Simulation summary

According to PBEsol at r2SCAN's lattice, Zn replacing Ga next to Si replacing Ga in zinc-blende gallium arsenide (charge 0, Cs symmetry) has a mean Si–As distance over 4 neighbors of the defect Si atom in a 64-site cell with one k-point of 2.401 Å.